formula, symmetry, case, functional, remark, E_form [eV per atom], measured
InGa3Te4, P3m1, -, DFT-LDA, doubtful: it includes the strain energy of another functional's geometry, -0.29, -
Bi1 Se4 Ta1, No. 65, -, PET-MAD-S 1.6 (machine-learned potential), -, -0.43, -
Sb3S4, P63/m, -, DFT (PBE), -, -0.04, -
O8 Ti1 Zr3, No. 221, -, r²SCAN+D3(BJ), -, -3.54, -
Al3 In1 O6, No. 8, -, SevenNet-l3i5 (machine-learned potential), -, -2.51, -
Al1 Ga3 Sb4, No. 156, -, DFT (PBE), -, -0.15, -
Cu6 Ni1 Pt1, No. 123, -, PET-OMat-S (machine-learned potential), -, -0.06, -
Hf1 V1 W1, No. 74, -, r2SCAN meta-GGA, doubtful: it includes the strain energy of another functional's geometry, -0.11, -
NaLaSn2O6, Fm-3m, -, r2SCAN meta-GGA, -, -2.29, -
Ni2 Se1 Te1, No. 187, -, revTPSS, doubtful: it includes the strain energy of another functional's geometry, -0.17, -
SiGe, Cm, -, WC, doubtful: it includes the strain energy of another functional's geometry, 0.02, -
Zr3CN2, Immm, -, DFT (PBE), -, -1.53, -
La1 Li3, No. 225, -, DFT (PBEsol), -, 0.23, -
Ga1 In1 La2 O6, No. 148, -, MACE-MPA-0 (machine-learned potential), -, -2.73, -
Ag1 Li1 Nb2 O6, No. 146, -, BLYP, -, -2.47, -
AlB2-type vanadium diboride, No. 191, -, optB88-vdW, doubtful: it includes the strain energy of another functional's geometry, -0.74, formation enthalpy = -203.76 kJ/mol (298 K)
Co1 Ni1 O2, No. 166, -, DFT (PBE), doubtful: it includes the strain energy of another functional's geometry, -0.84, -
YNiAl, P-62m, -, SevenNet-l3i5 (machine-learned potential), -, -0.62, -
N3 Nb2 Ta1, No. 38, -, DFT (PBE), doubtful: it includes the strain energy of another functional's geometry, -1.16, -
Ag4InGe, P-6m2, -, DFT (PBEsol), doubtful: it includes the strain energy of another functional's geometry, 0.09, -
Mg1 O3 Zn2, No. 36, Cmc21 order with 56% unlike pairs, SevenNet-l3i5+D3(BJ) (machine-learned potential), -, -1.87, -
Ge1 O8 Si1 Zn4, No. 82, -, DFT (PBE), doubtful: it includes the strain energy of another functional's geometry, -1.72, -
Al1 As1 In1 Sb1, No. 25, -, DFT (PBEsol), doubtful: it includes the strain energy of another functional's geometry, -0.17, -
Pb1 Se2 Sn1, No. 160, -, rev-vdW-DF2, -, -0.35, -